Crystal & Symmetry & Case & Theory & Result \\
\hline
SrAg5 & F-43m & Zr substituting for Sr, 1 in 4 & HSEsol & DOS near E_F (about ±0.4 eV) 0.367 states/eV per atom \\
Ba4Ru3O10 & Cmce, orthorhombic & Bi at the Ru position (Bi_Ru) (site 1 of 2), substituted fraction x = 1/6 & r2SCAN+rVV10 & DOS near E_F (about ±0.4 eV) 0.255 states/eV per atom; spin polarisation of the electronic states near the Fermi level -66.70 %; total spin moment m_s of the cell 8.995 μB; largest on-site spin moment 1.441 μB \\
Y3CuGa2Al3 & P31m, trigonal & - & HSE12s & DOS near E_F (about ±0.4 eV) 0.349 states/eV per atom \\
Ti4As3 & I-43d & neutral As interstitial, 28-atom cell & LDA & DOS near E_F (about ±0.4 eV) 0.774 states/eV per atom \\